HfSeCl2 (R3m) | hybrid DFT (HSE06) | formation energy -1.07 eV/atom